{"compound": "the reaction Ta(CH3OH)(CH3O)2(NH2)* → Ta(CH3O)2(NH2)* + CH3OH* on N-terminated ε-TaN(10-11)", "method": "rev-vdW-DF2", "Ta-O bond length in the transition state (breaking bond) [Å]": 3.21, "transition-state imaginary-mode wavenumber with immobile slab atoms, sign dropped [1/cm]": 54, "Bader charge on the adsorbate in the transition state (net) [e]": 0.02, "change in forward activation energy on including zero-point energy [eV]": -0.06}